Calculated properties

crystal & space group & system & method & lowest q = 0 optical phonon frequency ν$_{opt}$ (minus sign if imaginary) [cm^-1] \\
\hline
ordered Hf$_{0.5}$Zr$_{0.5}$O$_{2}$ & Pc & under biaxial strain of -1.6% in the (001) plane & PBEsol & 135.2 \\